At the r2SCAN meta-GGA level, Sr8Ca8Y7Ru8O45(BO3) in P1 shows a bulk modulus of 135 GPa. According to r2SCAN+rVV10, the (111) surface plane of CsCl-type LaTl has a surface energy of 1.00 J/m². According to r2SCAN meta-GGA, NaSc2Ti4Nb4N11 in P6_3mc has a density of 5.98 g/cm³, an energy above competing phases of 18 meV/atom, a cohesive energy of 6.51 eV/atom and a states at Fermi level of 0.19 per eV per atom. In the lab, V2O3 (phase not stated) shows a band gap of 0.66 eV (70 K). At the HSE06 hybrid DFT level, V2O3 (vanadium sesquioxide) in Ia-3 shows a calculated band gap of 2.22 eV. According to r2SCAN+rVV10, AgInOF2 in Pnma has a bulk modulus of 108 GPa. According to RPA, on RPBE's structures, the (100) surface of PdIn3 in Pnma (sites: 1) (remark: relaxed again to a volume 9% larger than its try's) has an adsorption energy of H in the RPA of 0.32 eV. According to r2SCAN meta-GGA, Hf8Si8PSe3S4 in P4mm has a net magnetic moment of 0.00 μB per atom. At the the study of a magnetic slab (r2SCAN) level, Mn2AsTe in Pna2_1 (face: (1 2 0)) shows a rise of the most magnetic element's moment at the face of 0.05 μB. At the r2SCAN+rVV10 level, MoGa6Al7Sb6As7N in R3 (remark: the magnetic order is undecided) shows a largest atomic moment of 1.68 μB, a magnetisation of 0.05 T and a lead of parallel spins over the best other order of 0.0 meV per magnetic atom. At the r2SCAN meta-GGA level, CaO2 (calcium peroxide) in C2 (nonmagnetic calculation) shows a volume of 12.5 Å³ per atom. At the r2SCAN meta-GGA level, Mg2V4B9 in Cmcm shows a calculated band gap of 0.00 eV. At the r2SCAN+U+rVV10 level, Mn4H17P9O23 in P1 shows a largest atomic moment of 4.28 μB, a magnetisation of 0.00 T and a lead of parallel spins over the best other order of -2 meV per magnetic atom. At the r2SCAN meta-GGA level, Sc8Hf2N9 in R-3m shows a bulk modulus of 206 GPa. At the r2SCAN meta-GGA level, MgFe6Sn6 in Immm shows a shear modulus of 60 GPa and a Young's modulus of 149 GPa. At the r2SCANh level, TlAg14In7Ga6O28 in P-3 shows a formation energy of -1.23 eV per atom. According to r2SCAN meta-GGA, Ni4Pd2In2N in I4/mmm has a shear modulus of 54 GPa and a Young's modulus of 147 GPa.